DFT results

compound & space group & case & theory & mean atomic volume [Å3/atom] \\
\hline
BaCaSe$_{2}$ & P6$_{3}$/mmc, No. 194 & - & MACE-MPA-0 (machine-learned potential) & 31.6 \\
Y$_{2}$Pt$_{2}$In & Immm, No. 71 & - & r²SCAN+rVV10 & 21.7 \\
CsNaPH & P3m1, No. 156 & - & MACE-MPA-0+D3(BJ) (machine-learned potential) & 25.6 \\
cesium bromodichloride & R$\bar{3}$m, No. 166 & - & TPSS & 37.5 \\
TiRu$_{2}$RhAl$_{2}$ & Cmmm, No. 65 & - & optB86b-vdW & 13.7 \\
K2BaTa2O7 & I4/mmm & at 16 GPa & r²SCAN+SOC & 13.2 \\
K$_{2}$NaLiSe$_{2}$ & P$\bar{4}$m2, No. 115 & - & LDA & 24.7 \\
V$_{2}$MoTi & Immm, No. 71 & - & PBEsol & 14.2 \\
TaNb3Mo4 & Pmmm & - & r²SCAN+SOC & 16.7 \\
BaMg$_{2}$Ag$_{4}$ & I4/mmm, No. 139 & - & HSE12s & 23.2 \\
Cs$_{3}$RbS$_{2}$ & P$\bar{4}$m2, No. 115 & - & r²SCAN & 43.8 \\
ScSbSe3 & P21/m & - & PBEsol & 26.5 \\
Cu$_{5}$Ga & Cmmm, No. 65 & -1% biaxial strain parallel to (001) & PBEsol & 11.7 \\
PbLaAgSeTe2 & Cmcm & - & HSE06 & 30.2 \\
In2B2AsSb3 & Pmm2 & - & r²SCAN & 24.5 \\
W$_{3}$Mn & Fm$\bar{3}$m, No. 225 & - & revTPSS & 14.5 \\